Calculated properties

Calculations on CH3CH2OH* → CH3CHOH* + H* on Mo(110) precovered with 2.9 (CH3)3CN/nm² (in-plane cell area 1.75 nm²) with r²SCAN+rVV10//rev-vdW-DF2 (remark: the same calculation in rev-vdW-DF2 missed its lab check on clean surfaces' barriers) yield an activation energy (E_a) relative to the adsorbed reactant state of 0.75 eV and an activation energy of the reverse reaction from the separately adsorbed products of 1.34 eV.
Calculations on an In atom (bonded to 5 O at 2.10 to 2.20 Å) in amorphous In2O3 (defect-free, melt-quenched sample 7) with r²SCAN (remark: such values missed their lab check, which had only other elements; a learned potential made the glass) yield a C_Q(¹¹⁵In) of 154 MHz and a quadrupolar asymmetry parameter η_Q of 0.31.
Calculations on the reactant complex of the gas-phase abstraction Sc(Me-amd)3 + OH → Sc(CH3NC(CH3)NCH2)(Me-amd)2 + H2O (doublet; Me-amd: N,N'-dimethylacetamidinate) with ωB97X-D3(BJ) yield a C–H separation for the bond that undergoes scission in the reaction of 1.10 angstrom, a MBO(C–H) for the bond broken during the reaction of 0.92, a r_O–H (bond formed during the reaction) of 3.42 angstrom and an O-H MBO (bond formed on reaction) of 0.00.
Calculations on Ca substituting for Al adjacent to Ca substituting for Al in w-aluminium nitride (charge -1, spin 1/2, about Cs symmetry, nucleus: Ca with 5 N at 2.17 to 2.81 Å, part of the defect, 2.27 Å from the atom with the most spin) with HSE06 yield a ⁴³Ca nuclear quadrupole coupling constant of -4.00 MHz, an electric field gradient asymmetry parameter of 0.16, a Voronoi spin population of the atom of 0.011 electrons, a N_p↑ − N_p↓ in the atom's PAW sphere of 0.003 electrons and an integrated d spin density inside the atomic PAW sphere of 0.007 electrons.